Relaxed structures from a DFT study of C on Si's site at the C core of the Frank partial of vacancy type in SiC (P63mc)

They can include metastable forms and reference structures, such as a clean host or a free molecule. Learned potentials proposed many of the starting structures, and made any amorphous part.

The defect in the dipole's cell (C361Si359, charge -2), relaxed in r2SCAN:
720
Lattice="15.9459 -19.0004 0.0069 16.0182 19.0004 0.1043 0 0 12.3107" pbc="T T T"
C 21.253 -8.998 0.05
Si 19.474 -8.432 0.045
C 14.193 -6.48 0.046
Si 24.799 -8.036 0.066
C 19.48 -6.547 0.062
Si 15.98 -5.924 0.06
Si 21.236 -5.86 0.067
C 16.024 -4.057 0.088
C 21.249 -4 0.079
C 10.706 -3.742 0.062
Si 17.79 -3.433 0.088
Si 12.498 -3.288 0.096
C 17.855 -1.563 0.111
Si 16.116 -0.93 0.129
Si 21.346 -0.899 0.101
C 16.109 0.933 0.147
C 21.237 0.919 0.137
Si 19.525 1.544 0.129
C 9.008 2.841 0.115
C 14.291 3.408 0.14
C 19.487 3.42 0.113
Si 10.728 3.747 0.139
Si 21.257 3.967 0.103
Si 16.032 4.054 0.125
C 10.687 5.601 0.107
Si 7.119 5.742 0.063
C 21.278 5.842 0.091
C 16.008 5.929 0.105
Si 12.457 6.372 0.107
Si 17.774 6.567 0.097
C 7.129 7.65 0.063
C 12.468 8.25 0.091
C 17.768 8.462 0.083
Si 10.66 8.682 0.084
Si 15.992 9.075 0.085
C 10.663 10.562 0.069
C 12.458 -1.42 0.176
C 10.978 -0.789 0.226
Si 14.382 1.549 0.177
C 11.053 0.74 0.272
Si 9.249 0.998 0.373
Si 6.372 0.228 1.218
C 8.023 -3.303 1.408
Si 4.464 -2.305 1.426
C 4.505 -0.356 1.355
Si 0.79 0.323 1.449
C 16.788 -16.752 1.487
C 18.62 -14.2 1.525
C 13.239 -14.033 1.518
Si 15.033 -13.487 1.524
Si 20.407 -13.518 1.548
C 15.046 -11.566 1.547
C 9.734 -11.097 1.528
Si 13.288 -10.819 1.543
C 7.947 -8.387 1.508
Si 11.515 -8.146 1.544
C 6.174 -5.667 1.481
Si 7.981 -5.217 1.466
C 2.635 -2.901 1.457
C 6.355 2.283 1.478
Si 2.664 2.878 1.478
C 20.403 -11.589 1.573
Si 18.608 -10.994 1.562
C 18.598 -9.095 1.578
C 13.267 -8.925 1.556
C 23.925 -8.75 1.603
Si 16.83 -8.452 1.575
Si 22.119 -8.304 1.594
C 16.842 -6.564 1.596
C 22.117 -6.439 1.604
C 11.519 -6.264 1.558
Si 18.609 -5.932 1.603
Si 13.333 -5.815 1.58
Si 23.865 -5.704 1.605
C 18.641 -4.063 1.622
C 13.382 -3.958 1.614
C 23.841 -3.889 1.608
Si 15.169 -3.411 1.625
Si 20.394 -3.398 1.621
Si 9.853 -2.993 1.56
Si 25.486 -2.953 1.607
C 29.113 -2.933 1.597
C 15.227 -1.548 1.648
C 20.478 -1.545 1.638
C 10.097 -1.157 1.623
Si 24.216 -1.067 1.601
Si 18.722 -0.931 1.648
C 30.904 -0.306 1.579
C 25.291 0.465 1.566
Si 27.188 0.526 1.586
C 27.376 2.524 1.604
Si 29.187 3.025 1.604
Si 8.045 3.295 1.624
C 22.097 3.35 1.642
Si 23.885 3.782 1.612
C 8.031 5.208 1.611
C 23.937 5.643 1.616
C 13.365 5.831 1.648
C 18.64 5.93 1.637
Si 25.756 5.998 1.622
Si 9.777 6.093 1.639
Si 15.124 6.531 1.642
Si 20.422 6.497 1.629
C 9.798 7.977 1.625
Si 7.983 8.374 1.604
C 15.121 8.419 1.627
C 20.419 8.387 1.618
Si 23.995 8.717 1.619
Si 13.329 8.941 1.626
Si 18.659 9.072 1.619
C 13.319 10.841 1.611
C 18.644 10.975 1.607
Si 11.51 11.305 1.607
Si 22.208 11.416 1.605
Si 16.86 11.632 1.607
C 11.495 13.219 1.6
C 16.845 13.555 1.594
Si 13.217 14.094 1.598
Si 18.643 14.173 1.584
Si 14.973 16.757 1.581
Si 13.489 -0.906 1.684
C 13.559 0.93 1.728
C 18.669 0.929 1.668
Si 22.192 1.48 1.685
Si 16.947 1.562 1.68
C 11.665 3.284 1.67
C 16.889 3.44 1.664
Si 13.402 3.975 1.672
Si 18.644 4.049 1.652
Si 11.816 1.466 1.772
C 8.825 -0.08 1.986
C 7.322 -0.578 2.579
Si 7.195 -2.514 2.898
Si 3.57 0.305 2.927
C 14.048 -16.691 3.034
Si 15.873 -16.099 3.032
Si 8.849 -7.85 3.045
C 8.835 -5.947 3.023
Si 5.318 -4.947 3.013
C 5.355 -3 2.973
C 1.726 -0.325 2.974
C 3.591 2.237 3.006
Si 5.406 2.907 3.026
C 15.918 -14.17 3.059
Si 17.713 -13.555 3.068
Si 12.384 -13.296 3.061
C 17.719 -11.635 3.095
C 12.389 -11.378 3.078
Si 15.943 -10.965 3.09
Si 21.266 -10.885 3.12
Si 10.638 -10.57 3.07
C 15.935 -9.069 3.108
C 21.253 -8.998 3.127
C 10.602 -8.675 3.076
Si 14.177 -8.357 3.099
Si 19.474 -8.432 3.123
Si 24.799 -8.037 3.144
C 14.191 -6.476 3.118
C 19.479 -6.546 3.14
C 24.8 -6.169 3.144
Si 15.978 -5.922 3.135
Si 21.236 -5.86 3.144
Si 10.66 -5.562 3.091
Si 26.519 -5.252 3.146
C 10.705 -3.692 3.13
Si 22.989 -3.306 3.148
C 26.49 -3.327 3.144
Si 28.159 -2.323 3.136
C 23.146 -1.421 3.146
C 28.082 -0.271 3.126
Si 29.962 0.353 3.122
Si 24.453 1.26 3.095
C 24.712 3.1 3.144
Si 26.543 3.318 3.147
C 5.385 4.87 3.079
Si 7.119 5.741 3.139
C 7.129 7.649 3.139
C 10.664 10.562 3.146
C 21.307 10.846 3.144
C 15.975 10.98 3.148
Si 14.175 11.554 3.148
Si 19.542 11.584 3.143
C 14.149 13.494 3.137
C 19.533 13.507 3.126
Si 15.93 14.188 3.131
C 15.908 16.116 3.118
Si 17.731 16.751 3.1
C 16.021 -4.053 3.161
C 21.249 -4 3.157
Si 17.788 -3.432 3.163
Si 12.547 -3.327 3.171
C 17.849 -1.562 3.181
Si 16.107 -0.932 3.195
Si 21.346 -0.899 3.177
C 16.105 0.931 3.222
C 21.237 0.919 3.215
Si 19.524 1.543 3.207
C 8.986 2.849 3.188
C 14.284 3.409 3.217
C 19.487 3.419 3.191
Si 10.731 3.725 3.211
Si 21.257 3.967 3.181
Si 16.029 4.054 3.201
C 26.609 5.252 3.16
C 10.691 5.589 3.18
C 21.278 5.842 3.169
C 16.007 5.929 3.183
Si 23.079 6.317 3.157
Si 12.458 6.37 3.184
Si 17.773 6.566 3.174
C 12.468 8.249 3.168
C 23.078 8.201 3.157
C 17.768 8.462 3.161
Si 10.661 8.682 3.161
Si 21.324 8.949 3.155
Si 15.993 9.076 3.162
C 12.694 -1.506 3.253
Si 10.994 -0.867 3.253
Si 14.378 1.549 3.255
C 11.046 0.917 3.354
Si 9.228 1.005 3.444
Si 6.363 0.232 4.296
C 4.499 -0.357 4.429
Si 7.971 -5.227 4.544
C 7.998 -3.322 4.486
C 2.633 -2.902 4.534
Si 4.462 -2.306 4.502
Si 0.79 0.323 4.526
C 16.788 -16.752 4.564
C 18.621 -14.2 4.603
C 13.239 -14.033 4.596
Si 15.032 -13.486 4.602
Si 20.407 -13.518 4.626
C 15.045 -11.565 4.625
C 9.734 -11.097 4.606
Si 18.608 -10.994 4.64
Si 13.287 -10.817 4.62
C 13.267 -8.922 4.633
C 7.947 -8.387 4.585
Si 11.513 -8.142 4.619
C 11.516 -6.256 4.633
C 6.166 -5.676 4.559
C 25.29 0.465 4.644
C 6.351 2.283 4.555
Si 2.664 2.877 4.555
C 20.403 -11.589 4.651
C 18.598 -9.095 4.656
C 23.926 -8.751 4.68
Si 16.829 -8.452 4.652
Si 22.119 -8.304 4.671
C 16.84 -6.563 4.672
C 22.117 -6.439 4.682
Si 18.608 -5.932 4.68
Si 13.337 -5.826 4.663
Si 23.865 -5.704 4.683
C 18.639 -4.062 4.699
C 13.394 -3.978 4.704
C 23.84 -3.889 4.686
Si 15.179 -3.413 4.709
Si 20.393 -3.398 4.698
Si 9.816 -3.011 4.674
Si 25.485 -2.953 4.684
C 29.114 -2.934 4.674
C 15.27 -1.551 4.747
C 20.476 -1.544 4.713
Si 24.214 -1.067 4.679
Si 18.72 -0.932 4.723
C 30.904 -0.306 4.656
Si 27.187 0.526 4.663
C 18.668 0.928 4.745
C 27.376 2.524 4.682
Si 29.187 3.025 4.682
Si 8.039 3.3 4.702
C 22.097 3.35 4.72
C 16.887 3.439 4.741
Si 23.884 3.782 4.689
Si 18.643 4.048 4.729
C 8.031 5.211 4.689
C 23.937 5.643 4.693
C 13.369 5.839 4.727
C 18.64 5.929 4.715
Si 25.756 5.998 4.7
Si 9.78 6.089 4.713
Si 15.126 6.534 4.72
Si 20.421 6.496 4.707
C 9.799 7.974 4.7
Si 7.984 8.372 4.681
C 15.123 8.422 4.705
C 20.419 8.386 4.696
Si 23.995 8.717 4.696
Si 13.33 8.941 4.704
Si 18.659 9.072 4.697
C 13.319 10.841 4.689
C 18.644 10.974 4.684
Si 11.509 11.305 4.684
Si 22.204 11.411 4.683
Si 16.86 11.632 4.685
C 11.495 13.218 4.678
C 16.844 13.554 4.671
Si 13.217 14.094 4.675
Si 18.641 14.172 4.662
Si 14.973 16.756 4.658
C 9.944 -1.178 4.841
Si 13.548 -0.913 4.782
C 13.56 0.927 4.809
Si 22.191 1.48 4.763
Si 16.945 1.559 4.757
C 11.674 3.315 4.767
Si 13.406 3.987 4.754
Si 11.825 1.5 4.867
C 8.765 -0.075 5.101
C 7.286 -0.566 5.676
Si 7.182 -2.514 5.978
Si 3.567 0.305 6.005
C 14.049 -16.691 6.112
Si 15.873 -16.099 6.11
C 15.918 -14.17 6.136
Si 17.714 -13.555 6.146
Si 12.384 -13.296 6.139
Si 10.638 -10.569 6.147
Si 8.848 -7.85 6.124
C 8.832 -5.948 6.101
Si 5.314 -4.95 6.09
C 5.348 -3.004 6.052
C 1.725 -0.325 6.051
C 3.589 2.237 6.084
Si 5.404 2.907 6.105
C 17.72 -11.635 6.173
C 12.389 -11.377 6.156
Si 15.943 -10.966 6.168
Si 21.266 -10.885 6.198
C 15.936 -9.069 6.186
C 21.253 -8.998 6.205
C 10.602 -8.672 6.153
Si 14.178 -8.36 6.179
Si 19.473 -8.431 6.2
Si 24.799 -8.037 6.221
C 14.193 -6.483 6.201
C 19.478 -6.545 6.217
C 24.8 -6.169 6.222
Si 15.98 -5.924 6.215
Si 21.235 -5.86 6.222
Si 10.659 -5.566 6.174
Si 26.519 -5.252 6.223
C 16.026 -4.056 6.243
C 21.247 -4 6.235
C 10.705 -3.7 6.22
Si 17.792 -3.433 6.243
Si 12.547 -3.333 6.248
Si 22.988 -3.306 6.225
C 26.49 -3.327 6.222
Si 28.159 -2.323 6.213
C 23.144 -1.421 6.224
C 28.082 -0.271 6.203
Si 29.962 0.353 6.2
Si 24.453 1.261 6.173
C 24.712 3.1 6.222
Si 26.543 3.318 6.225
C 5.385 4.87 6.157
C 26.609 5.253 6.237
Si 7.12 5.742 6.218
C 21.278 5.841 6.246
Si 23.079 6.317 6.235
C 7.129 7.65 6.218
C 23.078 8.201 6.235
C 12.468 8.252 6.246
C 17.769 8.462 6.239
Si 10.661 8.681 6.239
Si 21.324 8.948 6.234
Si 15.993 9.076 6.24
C 10.663 10.562 6.224
C 21.306 10.844 6.224
C 15.975 10.981 6.227
Si 14.175 11.554 6.225
Si 19.541 11.583 6.221
C 14.149 13.494 6.215
C 19.531 13.505 6.204
Si 15.93 14.188 6.209
C 15.908 16.116 6.196
Si 17.73 16.75 6.178
C 17.864 -1.564 6.266
C 12.686 -1.509 6.323
Si 16.13 -0.932 6.284
Si 21.343 -0.899 6.256
C 16.11 0.931 6.303
C 21.235 0.919 6.293
Si 19.523 1.542 6.285
Si 14.383 1.551 6.333
C 8.986 2.859 6.267
C 14.287 3.411 6.296
C 19.486 3.419 6.268
Si 10.731 3.741 6.296
Si 21.256 3.967 6.258
Si 16.031 4.054 6.28
C 10.689 5.6 6.262
C 16.009 5.93 6.261
Si 12.458 6.373 6.263
Si 17.774 6.566 6.252
Si 10.976 -0.877 6.378
C 11.034 0.91 6.432
Si 9.217 1.018 6.535
Si 6.351 0.233 7.376
C 4.494 -0.357 7.508
C 16.788 -16.753 7.642
C 6.167 -5.674 7.636
Si 7.971 -5.223 7.621
C 7.998 -3.315 7.564
C 2.632 -2.902 7.613
Si 4.46 -2.306 7.582
Si 0.79 0.323 7.605
C 6.349 2.284 7.633
Si 2.665 2.877 7.634
C 18.621 -14.2 7.681
C 13.239 -14.033 7.674
Si 15.033 -13.486 7.68
Si 20.407 -13.519 7.704
C 15.046 -11.565 7.703
C 20.403 -11.589 7.729
C 9.734 -11.096 7.683
Si 18.609 -10.994 7.718
Si 13.287 -10.818 7.699
C 18.598 -9.095 7.734
C 13.267 -8.922 7.713
Si 16.829 -8.452 7.731
C 7.947 -8.386 7.663
Si 22.119 -8.304 7.749
Si 11.513 -8.142 7.699
C 11.517 -6.256 7.714
Si 13.338 -5.826 7.743
C 30.904 -0.306 7.734
C 25.291 0.465 7.722
Si 27.188 0.526 7.741
C 16.844 13.554 7.75
Si 18.641 14.172 7.741
Si 14.973 16.756 7.736
C 23.925 -8.75 7.758
C 16.84 -6.563 7.753
C 22.117 -6.439 7.759
Si 18.608 -5.932 7.759
Si 23.865 -5.704 7.76
C 18.639 -4.062 7.78
C 13.395 -3.978 7.783
C 23.84 -3.889 7.763
Si 15.18 -3.413 7.788
Si 20.393 -3.398 7.778
Si 9.815 -3.009 7.772
Si 25.485 -2.953 7.762
C 29.114 -2.934 7.752
C 15.27 -1.551 7.824
C 20.477 -1.545 7.796
Si 24.214 -1.067 7.756
Si 18.721 -0.932 7.809
C 18.669 0.928 7.825
Si 22.191 1.48 7.84
Si 16.946 1.559 7.837
C 27.376 2.524 7.759
Si 29.187 3.025 7.76
Si 8.038 3.301 7.783
C 11.674 3.314 7.848
C 22.097 3.349 7.797
C 16.888 3.439 7.82
Si 23.884 3.782 7.767
Si 13.407 3.987 7.833
Si 18.643 4.048 7.807
C 8.031 5.212 7.77
C 23.937 5.643 7.771
C 13.369 5.839 7.805
C 18.64 5.929 7.793
Si 25.756 5.998 7.777
Si 9.779 6.092 7.796
Si 15.126 6.534 7.798
Si 20.421 6.496 7.785
C 9.799 7.976 7.781
Si 7.984 8.373 7.76
C 15.123 8.422 7.782
C 20.419 8.387 7.775
Si 23.995 8.718 7.774
Si 13.33 8.942 7.782
Si 18.659 9.072 7.775
C 13.319 10.842 7.767
C 18.644 10.974 7.763
Si 11.509 11.305 7.762
Si 22.205 11.413 7.761
Si 16.86 11.632 7.763
C 11.495 13.219 7.755
Si 13.217 14.094 7.753
Si 13.548 -0.912 7.856
C 13.559 0.928 7.882
Si 11.823 1.499 7.944
C 9.943 -1.178 7.989
C 8.761 -0.066 8.186
C 7.281 -0.552 8.76
C 5.353 -3 9.131
Si 7.187 -2.502 9.059
C 1.726 -0.325 9.131
Si 3.568 0.305 9.085
C 14.049 -16.691 9.19
Si 15.873 -16.099 9.188
C 15.918 -14.171 9.214
Si 17.713 -13.555 9.223
Si 12.384 -13.296 9.216
C 12.389 -11.378 9.233
Si 15.943 -10.966 9.246
Si 10.638 -10.57 9.224
C 10.602 -8.675 9.23
Si 8.85 -7.848 9.202
C 8.836 -5.943 9.178
Si 5.318 -4.946 9.168
C 3.59 2.237 9.164
Si 5.405 2.907 9.184
C 5.385 4.869 9.235
C 17.719 -11.635 9.25
Si 21.266 -10.885 9.276
C 15.935 -9.069 9.264
C 21.253 -8.998 9.283
Si 14.177 -8.358 9.259
Si 19.474 -8.432 9.278
Si 24.799 -8.037 9.299
C 14.191 -6.477 9.284
C 19.479 -6.546 9.295
C 24.8 -6.169 9.299
Si 15.979 -5.922 9.295
Si 21.236 -5.86 9.3
Si 10.662 -5.56 9.257
Si 26.519 -5.252 9.301
C 16.021 -4.053 9.326
C 21.249 -4 9.313
C 10.71 -3.69 9.31
Si 17.788 -3.432 9.324
Si 12.55 -3.328 9.326
Si 22.989 -3.306 9.303
C 26.49 -3.327 9.299
Si 28.159 -2.322 9.291
C 23.146 -1.421 9.302
Si 21.346 -0.899 9.334
C 28.082 -0.271 9.281
Si 29.962 0.353 9.278
Si 24.454 1.26 9.25
C 8.987 2.853 9.348
C 24.712 3.1 9.299
Si 26.543 3.318 9.302
C 19.487 3.419 9.346
Si 21.257 3.967 9.336
C 26.609 5.252 9.315
C 10.69 5.594 9.343
Si 7.119 5.741 9.297
C 21.278 5.842 9.324
C 16.008 5.93 9.338
Si 23.079 6.318 9.312
Si 12.458 6.371 9.341
Si 17.774 6.566 9.33
C 7.129 7.649 9.297
C 23.078 8.201 9.312
C 12.468 8.251 9.324
C 17.768 8.462 9.317
Si 10.661 8.683 9.317
Si 21.325 8.95 9.312
Si 15.993 9.076 9.318
C 10.663 10.563 9.302
C 21.307 10.847 9.303
C 15.975 10.98 9.305
Si 14.175 11.554 9.303
Si 19.542 11.584 9.299
C 14.149 13.494 9.293
C 19.533 13.507 9.283
Si 15.93 14.188 9.287
C 15.908 16.116 9.274
Si 17.73 16.75 9.256
C 17.85 -1.563 9.351
C 12.697 -1.506 9.395
Si 16.109 -0.932 9.373
C 16.107 0.931 9.382
C 21.237 0.919 9.371
Si 14.38 1.549 9.41
Si 19.525 1.543 9.363
C 14.286 3.409 9.375
Si 10.731 3.732 9.379
Si 16.03 4.054 9.358
Si 10.999 -0.871 9.506
C 11.041 0.914 9.511
Si 9.226 1.008 9.622
Si 6.357 0.231 10.458
C 8.027 -3.285 10.642
C 4.5 -0.357 10.589
C 16.788 -16.753 10.72
C 7.947 -8.387 10.739
C 6.177 -5.662 10.713
Si 7.985 -5.208 10.698
C 2.634 -2.902 10.691
Si 4.462 -2.306 10.66
Si 0.791 0.323 10.683
C 6.353 2.283 10.713
Si 2.664 2.877 10.712
C 18.62 -14.2 10.758
C 13.239 -14.033 10.751
Si 15.033 -13.487 10.757
Si 20.407 -13.519 10.782
C 15.046 -11.566 10.78
C 20.403 -11.589 10.807
C 9.734 -11.097 10.761
Si 18.608 -10.994 10.795
Si 13.288 -10.819 10.776
C 18.598 -9.095 10.811
C 13.267 -8.926 10.79
C 23.925 -8.749 10.836
Si 16.83 -8.453 10.808
Si 22.119 -8.303 10.827
Si 11.515 -8.147 10.774
C 16.842 -6.565 10.829
C 22.117 -6.439 10.837
C 11.52 -6.266 10.789
Si 18.609 -5.932 10.836
Si 13.333 -5.815 10.827
Si 23.865 -5.703 10.838
C 23.841 -3.889 10.841
Si 25.486 -2.953 10.84
C 29.113 -2.933 10.83
Si 24.215 -1.067 10.834
C 30.905 -0.306 10.812
C 25.291 0.465 10.8
Si 27.188 0.526 10.819
C 27.376 2.524 10.837
Si 29.187 3.025 10.837
Si 23.885 3.782 10.845
C 8.031 5.209 10.849
C 23.937 5.643 10.849
Si 7.983 8.374 10.837
C 13.319 10.841 10.845
C 18.644 10.975 10.841
Si 11.509 11.305 10.84
Si 22.21 11.418 10.838
Si 16.86 11.632 10.841
C 11.495 13.219 10.833
C 16.845 13.555 10.828
Si 13.216 14.094 10.831
Si 18.642 14.173 10.818
Si 14.973 16.757 10.814
C 18.641 -4.063 10.857
C 13.382 -3.959 10.875
Si 15.169 -3.411 10.872
Si 20.395 -3.398 10.855
Si 9.849 -2.979 10.888
C 15.23 -1.548 10.923
C 20.478 -1.545 10.872
Si 18.723 -0.931 10.885
C 18.669 0.929 10.902
Si 22.192 1.48 10.918
Si 16.947 1.561 10.914
Si 8.044 3.296 10.863
C 11.67 3.296 10.938
C 22.097 3.35 10.875
C 16.89 3.44 10.897
Si 13.405 3.98 10.913
Si 18.644 4.049 10.885
C 13.367 5.834 10.883
C 18.64 5.93 10.87
Si 25.756 5.998 10.855
Si 9.777 6.094 10.871
Si 15.125 6.532 10.875
Si 20.422 6.497 10.862
C 9.798 7.978 10.857
C 15.122 8.42 10.86
C 20.419 8.387 10.852
Si 23.996 8.718 10.851
Si 13.329 8.942 10.859
Si 18.659 9.073 10.853
Si 13.492 -0.905 10.958
C 13.56 0.931 10.961
Si 11.82 1.476 11.034
C 10.064 -1.139 11.229
C 8.81 -0.095 11.274
C 7.307 -0.557 11.835
Si 7.193 -2.499 12.137
Si 5.32 -4.944 12.246
C 5.356 -2.999 12.207
C 1.727 -0.325 12.208
Si 3.571 0.305 12.164
C 3.591 2.237 12.241
C 14.048 -16.691 12.267
Si 15.873 -16.099 12.265
C 15.918 -14.171 12.292
Si 17.713 -13.555 12.301
Si 12.384 -13.297 12.294
C 17.719 -11.635 12.328
C 12.389 -11.379 12.311
Si 15.943 -10.966 12.323
Si 10.638 -10.57 12.302
C 15.935 -9.069 12.341
C 10.602 -8.674 12.309
Si 14.177 -8.359 12.335
Si 8.846 -7.851 12.278
C 8.832 -5.951 12.255
Si 10.661 -5.586 12.326
Si 24.454 1.261 12.328
Si 5.406 2.906 12.262
C 5.384 4.869 12.313
Si 17.731 16.751 12.334
Si 21.266 -10.885 12.354
C 24.8 -6.169 12.377
Si 26.519 -5.252 12.378
Si 22.989 -3.306 12.381
C 26.49 -3.327 12.377
Si 28.159 -2.322 12.369
C 23.147 -1.421 12.38
C 28.082 -0.271 12.359
Si 29.962 0.353 12.356
C 24.712 3.1 12.377
Si 26.543 3.318 12.38
C 26.609 5.252 12.392
Si 23.079 6.318 12.39
C 23.079 8.201 12.389
Si 21.325 8.951 12.388
C 21.309 10.849 12.378
C 15.975 10.98 12.382
Si 14.175 11.554 12.381
Si 19.543 11.585 12.376
C 14.149 13.494 12.37
C 19.535 13.508 12.359
Si 15.93 14.189 12.365
C 15.908 16.117 12.352
